DFT results

Within r²SCAN, the (Cu_i–C_O) defect complex in m-HfO2 (charge 0, at a 4-fold site of O, C1 symmetry) is found to have a bond length C-Cu (at the defect) of 1.859 Å and a net spin moment of 1 μB.